Simulation summary

We ran r2SCANh on MgPbSnTe3 [P3m1] (+3% uniaxial strain along [0001], other dimensions held) and found that its calculated smallest direct gap is 1.245 eV. We ran evGW0@r2SCAN on LiNbRuSi [F-43m] and found that its calculated smallest direct gap is 1.818 eV. When C12H4F4Cl2O2 [P-1] (at 2 GPa) is calculated with HSE06+D3(BJ), the calculated smallest direct gap is 2.317 eV. When MgCd2SnO4 [#44] is calculated with DFT (r2SCAN) (remark: doubtful: the gap is so narrow that the bands may be crossed or inverted), the calculated smallest direct gap is 1.550 eV.